According to r2SCAN, ZrNb2As (space group Cmcm) has a number of 4d electrons per zirconium atom in filled states of 3.0, a Zr 4d-band center vs. E_F (occupied states) of -1.74 eV, a number of 4d electrons per niobium atom in filled states of 4.3, a Nb 4d-band center vs. E_F (occupied states) of -1.95 eV, a number of 4s electrons per arsenic atom in filled states of 1.4 and an As 4s-band center vs. E_F (occupied states) of -12.24 eV.

At the r2SCAN level, CaZn11Ge (space group C2/m) shows an elastic constant C11 of 105 GPa, an elastic constant C12 of 46.2 GPa, an elastic constant C13 of 52.6 GPa, an elastic constant C22 of 134 GPa, an elastic constant C23 of 55.5 GPa and an elastic constant C33 of 137 GPa.

According to r²SCAN+rVV10, In2SbP (space group I-42d) has an electron density-of-states effective mass of 0.041 m0, an effective density of states in the conduction band at 300 K of 2.1e+17 cm⁻³, an energy of the next conduction band above the lowest one of 1.01 eV, a valence-band hole effective mass of 0.37 m0, a hole DOS effective mass of 0.50 m0 and a N_V (300 K) of 8.8e+18 cm⁻³.

According to r²SCAN+rVV10, Sr2AlSnTe5 (space group Cmc21) has a minimum aluminum–tellurium bond distance d_min of 2.58 Å, a minimum tin–tellurium bond distance d_min of 2.88 Å and a minimum strontium–tellurium bond distance d_min of 3.32 Å.

According to r²SCAN+rVV10, Sr7Br2Cl12 (space group P-6) has an E(VB) − E(VB−1) of 0.00 eV.

According to r2SCAN, Fe3Zn2 (space group P-1) has an average Bader volume of Fe of 12.2 Å³ and an average Bader volume of Zn of 12.9 Å³.

At the r²SCAN with spin–orbit coupling level, YNi2 (space group P6/mmm) shows a magnetic anisotropy constant K of 0.68 MJ/m³ and a magnetocrystalline energy of 0.11 meV per magnetic atom.

According to HSE06, Cu3TaS4 (space group Pmn21) has a theoretical electronic band gap of 1.8 eV. Measurements on Cu3TaS4 (sulvanite, P-43m) find a band gap of 2.75 eV.

At the r²SCAN+U shifted to the HSE06 gap level, MnHf(SO4)3 (space group R3c) shows a direct absorption edge (α = 1 μm⁻¹) of 5.56 eV, a theoretical absorption onset energy minus bandgap of 0.02 eV, a direct absorption edge (α = 10 μm⁻¹) of 6.83 eV, an absorption coefficient at 589 nm from direct transitions of 0.00 per μm and a maximum theoretical PV efficiency for a 0.5-micrometer-thick absorber (direct absorption only) of 0.0 %.

At the r²SCAN+rVV10 level, Y2SnAs (space group R-3m) shows an interband contribution to ε_2 at 3 eV of 9.1 and an interband contribution to ε_2 at 5 eV of 8.6.

At the r²SCAN with spin–orbit coupling level, Cs2TlBiF6 (space group Fm-3m) shows a SOC-induced valence-band spin splitting of 0.00 meV, a valence-band spin-splitting constant of 0.00 eV Å, a spin splitting of the conduction band of 0.00 meV and a conduction-band spin-splitting constant α of 0.00 eV Å.

According to HSE06, Ca3Bi2O7 (space group Cmc21) has a theoretical band-gap energy (incl. SOC) of 0.00 eV.

At the r2SCAN level, Ca3Cu2Au4 (space group C2/m) shows an interband contribution to ε_2 at 0.5 eV of 62, an interband contribution to ε_2 at 0.75 eV of 30, an interband contribution to ε_2 at 1 eV of 14, an interband contribution to ε_2 at 1.25 eV of 12, an interband contribution to ε_2 at 1.5 eV of 15 and an interband contribution to ε_2 at 2 eV of 13.

At the HSE06 level, CeNi2Ge2 (space group I4/mmm) shows a theoretical electronic band gap of 0.0 eV. Experiment gives it a band gap of 0 eV (a metal, no gap).

At the r2SCAN level, Ca4PtAg3 (space group P4/mmm) shows a minimum calcium–platinum bond distance d_min of 3.03 Å and a minimum calcium–silver bond distance d_min of 3.17 Å.

At the r2SCAN level, the 193Ir Mössbauer spectrum of Y3Ir6P5 (space group Pmmn) shows a ⟨δ⟩ relative to Ir metal of -0.35 mm/s.

According to r²SCAN+U, K3FeTe2O9 (space group P-3m1) has a number of 3p electrons per potassium atom in filled states of 6.0, a K 3p-band center vs. E_F (occupied states) of -10.90 eV, a number of 3d electrons per iron atom in filled states of 5.6, a Fe 3d-band center vs. E_F (occupied states) of -6.03 eV, a number of 5s electrons per tellurium atom in filled states of 0.7 and a Te 5s-band center vs. E_F (occupied states) of -10.07 eV.

At the r²SCAN+rVV10 level, C3H5N2NaO4S (space group P21/c) shows an elastic constant C44 of 20.4 GPa, an elastic constant C55 of 9.3 GPa, an elastic constant C66 of 15.1 GPa, an elastic constant C15 of -1.8 GPa, an elastic constant C25 of -3.4 GPa and an elastic constant C35 of -1.0 GPa.

According to r²SCAN+rVV10, LaNpO2I2 (space group P4mm) has an electron density-of-states effective mass of 4.4 m0, an effective density of states in the conduction band at 300 K of 2.4e+20 cm⁻³, a separation between the lowest conduction band and the next one of the same spin of 0.10 eV, a valence-band hole effective mass of 26 m0, a hole DOS effective mass of 18 m0 and a N_V (300 K) of 1.9e+21 cm⁻³.

At the r2SCAN level, BaSr3Sn4O12 (space group Pm) shows an electron m* at 8° relative to the c axis of 0.30 m0, an electron effective mass m_e* along the b direction of 0.34 m0 and a m_e* (8° from a*) of 0.35 m0.

At the r²SCAN+rVV10 level, Rb2HoYS4 (space group P2/m) shows a m_h* along b of 0.63 m0, a hole effective mass along [100] of 0.63 m0 and a m_h* (⊥ ab plane) of 4.4 m0.

According to r2SCAN, Ag6Zn6Ga (space group P6/mmm) has a modulus of the gallium nuclear quadrupole coupling e²Qq/h of 29.0 MHz and a highest pure quadrupole resonance frequency of gallium of 14.5 MHz.

According to r2SCAN, Co13Ga3 (space group Amm2) has a magnetic moment of 1.3 μB/atom.

At the r2SCAN level, Sr5Zn (space group C2/m) shows a mean atomic volume of 47 Å3/atom.